Simulation summary

H interstitial near the nitrided SiO$_2$/4H-SiC interface on the polar faces, 4.9 Å into the 4H-SiC from interface 1, the Si face, (0001), of 4H-SiC against nitrided SiO2, bonded to 1 C + 1 Si at charge +1, bonded to 4 Si at charge -1 / HSE06 (remark: one site in one model) / net spin moment (charge state 0): 1 μB / intrinsic atomic orbital (IAO) charge of the H atom (charge state 0): 0.01 e / largest Hirshfeld spin of one atom, on H (charge state 0): 0.27 μB
O vacancy–NH complex near the amorphous SiO$_2$/amorphous InGaZnO$_4$ interface (model 2), 5.7 Å into the a-SiO$_2$ from interface 1 / HSE06 (remark: one site in one model) / net spin moment (charge state 0): 0.00 μB
near-interface Ga vacancy with added H in an amorphous Al$_2$O$_3$/amorphous InGaZnO$_4$ stack, 2.2 Å into the a-InGaZnO$_4$ from interface 1 / HSE06 (remark: one site in one model; the passivant doesn't stay bonded at the defect; its depth differs with its charge) / net spin moment (charge state +2): 2 μB / length of the H atom's shortest bond, to O (charge state +2): 0.961 Å / intrinsic atomic orbital (IAO) charge of the H atom (charge state +2): 0.39 e / largest Hirshfeld spin of one atom, on O (charge state +2): 0.96 μB
O vacancy close to the Si(001)/SiO$_2$ interface, interface 2, depth 0.6 Å into a-SiO$_2$, 2 silicon neighbors / HSE06 (remark: one site in one model) / net spin moment (charge state +2): 0.00 μB / shortest distance across the vacancy, Si-Si (charge state +2): 4.70 Å